Computed values

Formula  System  Method  Remark  Result
the aqueous cleavage of the Ti-O bond of Ti(OH)3-OTi(OH)3 (a cluster model of TiO2) by two HF  3 further explicit waters, etchant at 1 mol/L, its parts already together, an alternative to the lowest path found, a path on which the metal first binds the new group  r2SCAN-D4/SMD//B3LYP-D4  this method missed its lab check; the metal has fewer neighbors than in many solids, so may react far more easily than its film; the metal may hold too few waters; ωB97M-V's barriers on metals are below measured ones; forms with a further bridge, which can be much lower, were left out  Δ‡G at 25 °C (greatest increase from the reactants or any preceding local minimum) 40.1 kJ mol⁻¹
α-cristobalite SiO₂(101) with 4.9 Q³ silanols/nm²  S atom (bonded to O and Si of the surface) of reacted atomic S (turned into HOS (with OH from the slab, on Si)), 0.61 nm⁻² coverage  HSE06 ΔSCF on r2SCAN+rVV10 geometries  not checked against measurements; other products may be lower  ΔBE(S 2p3/2) vs. gas-phase H₂S (reference S bonded to 2 H) -0.56 eV
the reaction CHCCHCHC* → CHCCH* + CHC* on Cu(111)  -  rev-vdW-DF2  this method missed its lab check  activation energy from the adsorbed reactant 1.71 eV
an adlayer of CN on Al/Sc-terminated Al3Sc(111)  1.16 nm² cell  rev-vdW-DF2  not checked against measurements; the surface itself rearranges; at best metastable in rev-vdW-DF2; may be far too high, as forms that rebuild the surface were set aside  ΔEf per adsorbate at θ = 10.3 nm⁻² (ref. CH₄(g), NH₃(g), H₂(g)) 2.32 eV